Calculations on a 2D sheet of Hf2ZrSnSe4Te3S with MACE-MPA-0 (machine-learned potential) (remark: doubtful: the cell and its end members may not have kept one structure) yield a ΔE_mix vs. isostructural 2D Hf2Zr2Se4Te3S and 2D Hf2Sn2Se4Te3S of 1.144 meV per atom.

Calculations on the (010) ordered In0.5Al0.5N surface (Pna2_1) (13.3 Å film) with GGA-PBEsol yield a mean NN distance of 1.928 Å, a slab thickness between the outermost nuclei of 11.91 Å and a separation of the closest pair of atoms of 1.790 Å.

Calculations on a neutral N vacancy (next to 6 Hf) in Hf3Zr2N5 (R-3m) (30-atom cell, from the pure elements) with DFT-LDA (remark: doubtful: it includes the strain energy of another functional's geometry) yield an E_f of 4.58 eV.

With r2SCAN+rVV10, we obtain for HfTiSn2S5Se3 (Pm) a DOS within ~0.4 eV of EF of 0.174 states/eV per atom.

With r²SCAN, we obtain for the (100) HfSiO4 surface (P-42_1m) (9.0 Å film) an ionisation energy of 7.73 eV.

Calculations on the (100) ScGaO3 surface (C2/m) (12.5 Å film) with DFT-LDA yield a calculated direct band gap of 3.443 eV.

Calculations on the (100) surface of FeAsS (P21/c) (5.2 Å film) with DFT-LDA (remark: doubtful) yield an electron work function of 4.95 eV.

Calculations on the (100) ordered Hf0.5Ti0.5O2 surface (C2) (9.7 Å film) with GGA-PBEsol yield a mean NN distance of 1.883 Å, a slab thickness between the outermost nuclei of 9.109 Å and a separation of the closest pair of atoms of 1.791 Å.

With DFT-LDA, we obtain for a 2D sheet of InTe (R3m) (2 layers) (remark: doubtful) a me* of 0.11 m_0.

With PET-MAD-S 1.6 (machine-learned potential), we obtain for the (100) FeB-type HfSi surface (Pnma) (6.8 Å film) a surface energy σ of 2.76 J/m^2.

Calculations on ordered AlSb0.25As0.75 (P-43m) with PBE+D3(BJ) yield a modulus of rigidity (Hill average) of 37.64 GPa, a Young's modulus (Voigt–Reuss–Hill average) of 95.32 GPa, an ω_max(Γ) of the simulation cell of 392.3 cm^-1, a mixing enthalpy with respect to F-43m AlAs and F-43m AlSb of 26.83 meV per atom, a νH of 0.266 and an empirically predicted hardness HV of 5.683 GPa.

Calculations on ZrSnS2Se2 (Pm) with PBE+D3(BJ) (remark: doubtful) yield a DOS within ~0.4 eV of EF of 0.179 states/eV per atom.

With PET-MAD-S 1.6 (machine-learned potential), we obtain for Sb replacing Te (Sb_Te) in CuBiOTe (P4/nmm) (1 in 8) a substitutional energy of 0.82 eV.

With DFT-LDA, we obtain for Ge replacing Al (Ge_Al) (site 2 of 2) in InAl2P3 (P3m1) (1 in 8) (remark: doubtful: the moment doesn't fit the electron count, so bands are partly filled on this k-mesh) a net spin magnetisation per cell of 0.761 μ_B and a largest local spin magnetic moment μ_spin of 0.157 μ_B.

Calculations on I replacing Se (I_Se) (site 2 of 2) in Al4TeSe2S (P3m1) (1 in 8) with r2SCAN+D3(BJ) yield a largest local spin magnetic moment μ_spin of 0.048 μ_B.

With PBEsol+D3(BJ), we obtain for a neutral Sb vacancy defect (Vac_Sb) (site 3 of 4) in Ga3PSb2 (P3m1) (36-atom cell) a calculated energy of the lowest unoccupied state relative to the highest occupied state of 0.000 eV.